Compound & Space group & System & Theory & Remark & Result \\
\hline
wurtzite GaN & P63mc & B on Ga's site next to Li on Ga's site, in its lowest form at each charge & DD-r²SCAN & not checked against measurements & Ω_rel for q = -2 with EF at the valence-band maximum -11.0 Å^3; relaxation volume ΔV_rel of the -2 charge state, Fermi energy at the conduction band edge -23.0 Å^3; gradient of formation energy against tensile biaxial strain, (001) plane, charge -2, p-type limit (EF at VBM) 250 meV/%; lowest slope of formation energy vs. tensile strain among defect orientations, uniaxial stress along [100], charge -2, Fermi level at the valence band maximum 56 meV/%; max. dE_f/dε over orientations (uniaxial stress ∥ [100], tensile ε > 0, q = -2, EF = E_VBM) 104 meV/% \\
4H-SiC & P63mc & interstitial Na, in the lowest form on its migration path & r2SCAN meta-GGA & not checked against measurements & Ω_rel for q = +1 with EF at the valence-band maximum 11.4 Å^3; relaxation volume ΔV_rel of the +1 charge state, Fermi energy at the conduction band edge 11.8 Å^3 \\